Calculated properties

crystal, symmetry, system, lab value, theory, E_f [eV per atom]
Be2PoTe, Pna2_1, -, -, r²SCAN, -0.29
C4TaW3, P-6m2, -, -, r²SCAN, -0.19
BaLaTe2, R-3m, -, -, r²SCAN+rVV10, -1.95
CNNbSr, Pmmn, -, -, r²SCAN, -0.86
S5Sn4Sr, I4/m, -, -, r²SCAN+rVV10, -0.83
YbCl2 (ytterbium(II) chloride), P4_2/mnm, -, YbCl2 (Pbca): formation enthalpy = -191.1 kcal/mol (298 K), HSE06, -2.51
Ba2O6PbTi, Fm-3m, -, -, r²SCAN, -2.66
N3OV3, I-4, no spin, -, r²SCAN, -1.41
Cr2HfInK2Se8, C2/m, -, -, r²SCAN, -1.09
Ti3V2N6, P21/m, -, -, r²SCAN, -1.40
NScZr2, P-3m1, -, -, r²SCAN, -1.04
F4H8MgN4Zn3, P1, -, -, HSE06, -1.15